First-principles data

crystal; case; theory; remark; result
a-GaZnO (Ga:Zn = 1:1); "O atom (bonded to 2 Ga and 2 Zn; 3.04 Å from the defect) at interstitial H (charge -1; as H on metal; nearest metals Ga at 1.6 Å, Zn at 2.1 Å, Ga at 2.9 Å, Zn at 3.0 Å and Zn at 3.3 Å)"; LAK on r2SCAN geometries; "such values missed their lab check; a learned potential made the glass; usually not the lowest form at this charge"; C_Q (e²qQ/h) of ¹⁷O 2.60 MHz
amorphous In-Ga-Zn oxide (In:Ga:Zn = 1:2:1); "O atom (bonded to 2 Ga and 1 Zn; 3.34 Å from the defect) at interstitial H (charge -1; as a hydroxyl; nearest metals Zn at 2.5 Å, Ga at 2.5 Å, Ga at 2.6 Å, Zn at 2.9 Å and Ga at 3.1 Å)"; HSE06 on r2SCAN geometries; "such values missed their lab check; a learned potential made the glass; it may ionize in a larger cell; metals trap two of the electrons, and in HSE06 such forms are almost never as stable as charge +1; includes a lasting rearrangement of the glass"; C_Q (e²qQ/h) of ¹⁷O 5.06 MHz
amorphous phase of In-Ga-Zn-O with 10:1:1 cation stoichiometry; O atom (bonded to 3 In at 2.07 to 2.17 Å), defect-free, quenched sample 7; HSE06 on r2SCAN geometries; "such values missed their lab check; a learned potential made the glass"; C_Q (e²qQ/h) of ¹⁷O 5.60 MHz
a-InZnO (In:Zn = 2:1); O atom (bonded to 3 In and 1 Zn at 2.06 to 2.25 Å), defect-free, quenched sample 8; HSE06 on r2SCAN geometries; "such values missed their lab check; a learned potential made the glass"; C_Q (e²qQ/h) of ¹⁷O 1.82 MHz
amorphous In-Zn oxide (In:Zn = 1:1); "O atom (bonded to 1 In and 2 Zn; to 2 In and 2 Zn without the defect; 2.34 Å from the defect) at interstitial H (charge +1; as a hydroxyl; nearest metals In at 2.6 Å, In at 2.6 Å, In at 2.8 Å, Zn at 2.9 Å and Zn at 3.1 Å)"; LAK on r2SCAN geometries; "such values missed their lab check; a learned potential made the glass"; C_Q (e²qQ/h) of ¹⁷O 3.41 MHz
a-Ga2O3; "O atom (bonded to 3 Ga; 3.26 Å from the defect) at an O vacancy holding one H (charge -1; as H on metal; the missing O was bonded to 3 Ga; nearest metals Ga at 1.7 Å, Ga at 1.9 Å, Ga at 2.1 Å, Ga at 3.1 Å and Ga at 3.3 Å)"; HSE06 on r2SCAN geometries; "such values missed their lab check; a learned potential made the glass; metals trap two of the electrons; includes a lasting rearrangement of the glass"; C_Q (e²qQ/h) of ¹⁷O 5.19 MHz
amorphous phase of In-Ga-Zn-O with 3:2:1 cation stoichiometry; "O atom (bonded to 1 In, 1 Ga and 1 Zn; 3.50 Å from the defect) at an O vacancy (charge 0; the missing O was bonded to 1 In, 2 Ga and 1 Zn; nearest metals In at 1.6 Å, Ga at 1.6 Å, Ga at 2.7 Å, Zn at 3.1 Å and Ga at 3.2 Å)"; HSE06 on r2SCAN geometries; "such values missed their lab check; a learned potential made the glass; the structure isn't a minimum in HSE06; the sign means little, as η is near 1"; C_Q (e²qQ/h) of ¹⁷O 4.52 MHz
a-InGaO (In:Ga = 1:5); "O atom (bonded to 1 In and 2 Ga; 2.62 Å from the defect) at interstitial H (charge -1; as H on metal; nearest metals In at 1.8 Å, Ga at 2.5 Å, Ga at 2.7 Å, Ga at 2.9 Å and Ga at 3.0 Å)"; HSE06 on r2SCAN geometries; "such values missed their lab check; a learned potential made the glass; usually not the lowest form at this charge"; C_Q (e²qQ/h) of ¹⁷O 5.69 MHz
low-density amorphous InGaZnO4 (5.53 g/cm³); "O atom (bonded to 2 In and 1 Ga; to 3 In and 1 Ga without the defect; 2.91 Å from the defect) at an O vacancy with one H 2.6 Å away (charge -1; as H on metal; the missing O was bonded to 2 In and 1 Zn; the metals nearest to the vacant site are In at 1.5 Å, In at 1.9 Å, Zn at 3.3 Å, Zn at 3.4 Å and Zn at 3.5 Å)"; LAK on r2SCAN geometries; "such values missed their lab check; a learned potential made the glass; the structure isn't a minimum in HSE06; metals trap two of the electrons, and in HSE06 such forms are almost never as stable as charge +1"; C_Q (e²qQ/h) of ¹⁷O 4.24 MHz
a-GaZnO (Ga:Zn = 1:2); O atom (bonded to 1 Ga and 2 Zn at 1.81 to 1.98 Å) (the lower in coupling of 2 such), defect-free, quenched sample 4; HSE06 on r2SCAN geometries; "such values missed their lab check; a learned potential made the glass"; C_Q (e²qQ/h) of ¹⁷O 4.75 MHz
amorphous phase of In-Ga-Zn-O with 2:3:1 cation stoichiometry; "O atom (bonded to 2 In and 1 Zn; 2.86 Å from the defect) at an O vacancy holding one H (charge -1; as H on metal; the missing O was bonded to 3 In; nearest metals In at 1.8 Å, In at 2.3 Å, In at 2.5 Å, Zn at 2.9 Å and Ga at 3.0 Å)"; HSE06 on r2SCAN geometries; "such values missed their lab check; a learned potential made the glass; metals trap two of the electrons, and in HSE06 such forms are almost never as stable as charge +1"; C_Q (e²qQ/h) of ¹⁷O 6.42 MHz
a-GaZnO (Ga:Zn = 2:1); "O atom (neighbours Ga at 1.87 Å (which has 3 O), Ga at 1.88 Å (5 O), Ga at 1.98 Å (5 O); 3.06 Å from the defect) at an O vacancy (charge 0; the missing O was bonded to 3 Ga; nearest metals Ga at 1.4 Å, Ga at 1.6 Å, Ga at 2.0 Å, Zn at 3.4 Å and Ga at 3.5 Å)"; LAK on r2SCAN geometries; "such values missed their lab check; a learned potential made the glass"; "C_Q (e²qQ/h) of ¹⁷O 4.57 MHz; η (EFG) 0.59"
a-InZnO (In:Zn = 1:5); "O atom (bonded to 1 In and 3 Zn; 2.60 Å from the defect) at an O vacancy holding two H (charge +2; as one H on metal and a hydroxyl; the missing O was bonded to 2 In and 2 Zn; nearest metals Zn at 1.8 Å, In at 2.4 Å, In at 2.4 Å, Zn at 2.8 Å and Zn at 3.6 Å)"; LAK on r2SCAN geometries; "such values missed their lab check; a learned potential made the glass"; C_Q (e²qQ/h) of ¹⁷O 2.20 MHz
a-InZnO (In:Zn = 1:2); "O atom (bonded to 3 In; to 2 In and 2 Zn without the defect; 1.76 Å from the defect) at an O vacancy with two H 4.3 Å away (charge 0; as two H on metals; the missing O was bonded to 4 In; the metals nearest to the vacant site are In at 2.2 Å, In at 2.7 Å, In at 2.7 Å, In at 2.9 Å and Zn at 3.0 Å)"; HSE06 on r2SCAN geometries; "such values missed their lab check; a learned potential made the glass; includes a lasting rearrangement of the glass"; C_Q (e²qQ/h) of ¹⁷O 4.67 MHz
amorphous In-Ga oxide (In:Ga = 2:1); O atom (bonded to 3 In at 2.03 to 2.11 Å) (the lower in coupling of 2 such), defect-free, quenched sample 7; r²SCAN; "such values missed their lab check; a learned potential made the glass"; "C_Q (e²qQ/h) of ¹⁷O 4.28 MHz; η (EFG) 0.79"
amorphous phase of In-Ga-Zn-O with 2:1:2 cation stoichiometry; "O atom (bonded to 2 In and 1 Zn; 3.49 Å from the defect) at an O vacancy holding one H (charge -1; as H on metal; the missing O was bonded to 2 In and 1 Ga; nearest metals Ga at 1.6 Å, In at 1.6 Å, In at 2.8 Å, Ga at 3.2 Å and Zn at 3.5 Å)"; HSE06 on r2SCAN geometries; "such values missed their lab check; a learned potential made the glass; it may ionize in a larger cell; metals trap two of the electrons, and in HSE06 such forms are almost never as stable as charge +1"; C_Q (e²qQ/h) of ¹⁷O -2.38 MHz
amorphous phase of In-Ga-Zn-O with 2:1:3 cation stoichiometry; "O atom (bonded to 1 In, 1 Ga and 1 Zn; 3.48 Å from the defect) at interstitial H (charge -1; as a hydroxyl; nearest metals Zn at 2.4 Å, Zn at 2.5 Å, Ga at 2.5 Å, In at 2.8 Å and Ga at 3.0 Å)"; HSE06 on r2SCAN geometries; "such values missed their lab check; a learned potential made the glass; metals trap two of the electrons, and in HSE06 such forms are almost never as stable as charge +1; includes a lasting rearrangement of the glass"; C_Q (e²qQ/h) of ¹⁷O 4.81 MHz
amorphous phase of In-Ga-Zn-O with 1:3:2 cation stoichiometry; "O atom (bonded to 2 Ga and 1 Zn; 3.74 Å from the defect) at interstitial H (charge -1; as a hydroxyl; nearest metals Zn at 2.3 Å, Zn at 2.4 Å, Ga at 2.6 Å, In at 2.6 Å and In at 3.0 Å)"; r²SCAN; "such values missed their lab check; a learned potential made the glass; metals trap two of the electrons, and in HSE06 such forms are almost never as stable as charge +1"; "C_Q (e²qQ/h) of ¹⁷O 5.47 MHz; η (EFG) 0.18"
a-GaZnO (Ga:Zn = 5:1); "O atom (neighbours Ga at 1.84 Å (which has 4 O), Ga at 1.87 Å (4 O), Ga at 1.88 Å (5 O); 1.93 Å from the defect) at an O vacancy (charge +2; the missing O was bonded to 3 Ga; nearest metals Ga at 2.0 Å, Ga at 2.1 Å, Ga at 2.7 Å, Ga at 2.9 Å and Ga at 3.3 Å)"; HSE06 on r2SCAN geometries; "such values missed their lab check; a learned potential made the glass; includes a lasting rearrangement of the glass"; "C_Q (e²qQ/h) of ¹⁷O 5.52 MHz; η (EFG) 0.52"
amorphous Ga-Zn oxide (Ga:Zn = 1:5); "O atom (bonded to 2 Ga and 1 Zn; 2.99 Å from the defect) at interstitial H (charge -1; as a hydroxyl; nearest metals Zn at 2.5 Å, Zn at 2.5 Å, Zn at 3.3 Å, Zn at 3.4 Å and Zn at 3.6 Å)"; r²SCAN; "such values missed their lab check; a learned potential made the glass; it may ionize in a larger cell; metals trap two of the electrons, and in HSE06 such forms are almost never as stable as charge +1"; "C_Q (e²qQ/h) of ¹⁷O 5.64 MHz; η (EFG) 0.56"
amorphous In-Ga oxide (In:Ga = 1:2); O atom (bonded to 3 Ga at 1.86 to 1.96 Å), defect-free, quenched sample 8; r²SCAN; "such values missed their lab check; a learned potential made the glass"; "C_Q (e²qQ/h) of ¹⁷O 4.00 MHz; η (EFG) 0.39"
amorphous In-Ga-Zn oxide (In:Ga:Zn = 1:4:1); "O atom (neighbours Ga at 1.87 Å (which has 5 O), Ga at 1.89 Å (5 O), In at 2.14 Å (6 O); 2.59 Å from the defect) at an O vacancy holding one H (charge -1; as H on metal; the missing O was bonded to 2 Ga; nearest metals Ga at 1.9 Å, Ga at 2.3 Å, Zn at 2.6 Å, Ga at 2.9 Å and Zn at 3.0 Å)"; r²SCAN; "such values missed their lab check; a learned potential made the glass; metals trap two of the electrons, and in HSE06 such forms are almost never as stable as charge +1"; "C_Q (e²qQ/h) of ¹⁷O 3.88 MHz; η (EFG) 0.61"
amorphous phase of In-Ga-Zn-O with 3:1:1 cation stoichiometry; "O atom (bonded to 2 In, 1 Ga and 1 Zn; 3.79 Å from the defect) at interstitial H (charge +1; as a hydroxyl; nearest metals In at 2.5 Å, Ga at 2.6 Å, In at 2.7 Å, In at 2.7 Å and In at 2.7 Å)"; LAK on r2SCAN geometries; "such values missed their lab check; a learned potential made the glass"; C_Q (e²qQ/h) of ¹⁷O -3.93 MHz
amorphous phase of In-Ga-Zn-O with 1:1:2 cation stoichiometry; O atom (bonded to 1 In, 1 Ga and 2 Zn at 1.86 to 2.43 Å), defect-free, quenched sample 8; HSE06 on r2SCAN geometries; "such values missed their lab check; a learned potential made the glass"; C_Q (e²qQ/h) of ¹⁷O 3.10 MHz
a-InZnO (In:Zn = 5:1); "O atom (bonded to 3 In; 2.98 Å from the defect) at an O vacancy holding two H (charge 0; as two H on metals; the missing O was bonded to 3 In; nearest metals In at 2.0 Å, In at 2.3 Å, In at 2.5 Å, Zn at 2.9 Å and In at 3.4 Å)"; LAK on r2SCAN geometries; "such values missed their lab check; a learned potential made the glass"; C_Q (e²qQ/h) of ¹⁷O 5.22 MHz
a-InGaO (In:Ga = 1:1); "O atom (bonded to 2 In and 1 Ga; 3.53 Å from the defect) at interstitial H (charge -1; as H on metal; nearest metals In at 1.8 Å, In at 2.0 Å, Ga at 3.1 Å, Ga at 3.5 Å and Ga at 3.7 Å)"; HSE06 on r2SCAN geometries; "such values missed their lab check; a learned potential made the glass; usually not the lowest form at this charge"; C_Q (e²qQ/h) of ¹⁷O 6.45 MHz